Compound & Space group & Case & Functional & Remark & Result \\
\hline
amorphous SiO₂ surface with an OH density of 4.1 nm⁻² & - & reaction O-[C4H12NSi]* + Ru(EtCp)2 → O-Ru(EtCp)* + [C4H12NSi]EtCp (Ru(EtCp)2 = bis(ethylcyclopentadienyl)ruthenium) at a full inhibitor layer of bis(dimethylamino)dimethylsilane (bound by SiMe2(NMe2)2 + H* → SiC4H12N* + C2H7N; 2.1 per nm²), 1.45 nm² supercell & r2SCAN+rVV10 & not checked against measurements; from a constrained structure, not a true saddle; one patch of a glass that a learned potential made; the slab has a lower form & apparent barrier (transition state vs. separated reactants) 3.41 eV; transition-state energy relative to the adsorbed state 4.20 eV \\
bimolecular gas-phase exchange Ti(CH₃)Cl₃ + Si₂H₆ → TiHCl₃ + CH₃SiH₂SiH₃ & - & - & transition-state theory with Eckart tunneling on PBE0-D3(BJ)//ωB97X-D3(BJ) & not checked against measurements & log10 of the bimolecular rate constant in cm³/(molecule·s) at 100 °C (high-pressure limit) -29.5; log10 of the bimolecular rate constant in cm³/(molecule·s) at 200 °C (high-pressure limit) -26.5; log10 of the bimolecular rate constant in cm³/(molecule·s) at 300 °C (high-pressure limit) -24.6; log10 of the bimolecular rate constant in cm³/(molecule·s) at 400 °C (high-pressure limit) -23.2 \\
cubic Rh & #225 & substitutional scandium (ScRh) & LAK + defect scattering theory & - & dilute-limit defect resistivity per at.% 2.91 μΩ cm per at.% \\
gas-phase dissociative ionization e⁻ + Cr(acac)2 → Cr(acac) + acac⁺ (rearranged) + 2 e⁻ & - & acac: acetylacetonato & B2GP-PLYP-D3(BJ)//ωB97X-D3(BJ) & not checked against measurements & 0 K thermochemical threshold energy 13.84 eV \\
w-Al₀.₇₅Sc₀.₂₅N:B with B at 8.33% of cation sites & - & (0001) film, equibiaxial strain -3%, one SQS realization, cell contents Al₃₂Sc₁₂B₄N₄₈ & r2SCAN+rVV10 & - & mean Born effective charge of aluminum at right angles to the c axis 2.60 e; mean Z*_33 of Al (3 ∥ c) 2.74 e; mean Born effective charge of boron at right angles to the c axis 2.21 e; mean Z*_33 of B (3 ∥ c) 2.71 e; mean Born effective charge of scandium at right angles to the c axis 3.11 e; mean Z*_33 of Sc (3 ∥ c) 3.18 e \\
ligand-exchange equilibrium [Si(OH)₄] + C₇H₆O₃ ⇌ [Si(C₇H₅O₃)(OH)₃] + H₂O in water & - & ligand, in any protonation state: salicylate & ωB97M-V/SMD//B3LYP-D4 with 12 explicit outer waters plus a DLPNO-CCSD(T) correction found without them & not checked against measurements, and ωB97M-V/SMD's mean absolute error on binding constants is 1.8 log units & decadic logarithm of K_eq at 25 °C -2.9 \\
unsupported 6-cation-layer (001) slab cleaved from ferroelectric o-Hf₀.₅Zr₀.₅O₂ (Pca21) & - & polar c axis, alternating Hf and Zr planes, 1×2 supercell, 1 OH⁻ adsorbed on the positive surface and 1 H⁺ on the negative surface per 53 Å² cell & r2SCAN+rVV10 & not checked against measurements & average M–O_2c bond length on the negative polar face 1.98 Å; mean QTAIM charge of O coordinated by 2 cations at the negative-polarization surface -1.24 e; average M–O_3c bond length on the negative polar face 2.13 Å; mean QTAIM charge of O coordinated by 3 cations at the negative-polarization surface -1.34 e; average M–O_4c bond length on the negative polar face 2.24 Å; mean QTAIM charge of O coordinated by 4 cations at the negative-polarization surface -1.37 e \\
O-covered Mo(110) (0.50 ML, threefold sites, 2×1) & - & N atom (bonded to 4 Mo of the surface) of adsorbed atomic N, coverage 0.89 × 10¹⁴ cm⁻² & PBEsol ΔSCF on r2SCAN+rVV10 geometries & not checked against measurements & ΔE_B(N 1s) relative to N bound to 3 H in NH₃(g), with the adsorbate-free work function φ added to the Fermi-referenced E_B -3.13 eV \\
Ta(CH₃)Cl₄(a) + H(a) → TaCl₄(a) + CH₄(a) on Al₃Ta(110) (Al-terminated) & - & - & rev-vdW-DF2 & - & stretched Ta-C bond length in the TS geometry (bond breaking) 2.46 Å; TS C···H distance (bond formation) 1.38 Å; absolute value of the transition-state imaginary frequency, frozen slab 746 1/cm; Bader charge on the adsorbate in the transition state (net) -1.85 e; zero-point energy correction to the forward activation energy 0.03 eV \\
a-In-Ga-O (cation ratio In:Ga = 3:1) & - & O atom (bonded to 2 In and 2 Ga; 3.31 Å from the defect) at interstitial H (charge -1; as H on metal; nearest metals In at 1.8 Å, In at 2.0 Å, Ga at 3.3 Å, Ga at 3.4 Å and Ga at 3.5 Å) & r²SCAN & such values missed their lab check; a learned potential made the glass; usually not the lowest form at this charge; includes a lasting rearrangement of the glass & C_Q(¹⁷O) 3.41 MHz; EFG asymmetry parameter η 0.75 \\
thermal ALD of CuAl2 on Al-terminated θ-CuAl2(001) from Cu(P(CH3)3)(acac), then Al(N(CH3)2)3, then H2 & - & doses: 10 Pa for 2 s then 100 Pa for 10 s then 100 Pa for 10 s, with 5 s purges, acac: acetylacetonate & a mean-field microkinetic model on optB88-vdW//rev-vdW-DF2 (worse than guessing on published processes) & this model missed its lab check; the precursor already loosens a ligand as it lands; the model has no sink for the precursor's carbon, so any that stays limits growth; saturation is unsure, as dense layers rebuild the surface; no growth of CuAl2, with solid Al2O3 favoured; that may be false, as this functional puts deposition too far uphill & net Al atom uptake per ALD cycle at 100 °C 0.00 atoms/nm²; net Cu atom uptake per ALD cycle at 100 °C 0.00 atoms/nm² \\
a-SiCN:H with 21 at.% H (modeled as Si₄₆N₃₂C₂₆H₂₈) & - & reaction Si-N + HF → Si-F + H-N of one molecule with one Si-N bond, minimum over the sampled bonds of this type & r2SCAN+rVV10 & barely checked against measurements; the glass is a bond-switching model; this glass's gap and easiest reactions may be those of defects; probably about 0.2 eV too low, to judge by coupled cluster on molecules & E_TS (vs. free gas + empty glass) -0.27 eV \\
(110) MgF₂ & - & reaction Mg* + 2 F* + 2 PMe3(g) → Mg vacancy + MgF2(PMe3)2(g) at a top Mg atom (originally bonded to 5 F), 1.58 nm² surface cell & r2SCAN+rVV10 & not checked against measurements & overall ΔE per removed atom 4.22 eV \\
(100) HfF₄ & - & reaction HfCl* + 3 F* → Hf vacancy + HfF3Cl(g) at a top Hf atom (originally bonded to 6 F), 1.52 nm² surface cell & ωB97M-V//r2SCAN+rVV10 & not checked against measurements & energy required for desorption of the etch product 3.64 eV \\
W & Im-3m & free-standing 1.04 nm diameter [110] nanowire, 24 atoms per repeat & PBEsol on rescaled r2SCAN geometries & this method missed its lab check on elements' work functions & WF 4.41 eV \\
an isolated pair of neutral B and Lu atoms & - & lowest electronic state found & scalar-relativistic r2SCAN & - & HOMO energy at 0.15 Å -4.34 eV; HOMO energy at 0.2 Å -4.32 eV; HOMO energy at 0.25 Å -4.50 eV; HOMO energy at 0.3 Å -4.08 eV; HOMO energy at 0.35 Å -5.15 eV; HOMO energy at 0.4 Å -5.33 eV \\